Computed values

Compound & Symmetry & Functional & Remark & ΔHf [eV atom⁻¹] \\
\hline
CaZrIr₂ & #123 & RPA@PBEsol & doubtful: it includes the strain energy of another functional's geometry & -0.63 \\